Cu3MoO6 (Pa-3), gap: own, wavelength: 260, period: 100, width: 30, height: 150 by r2SCAN, with independent particles => n (film, λ = 260 nm) 1.88, optical constant k of the film at 260 nm 1.00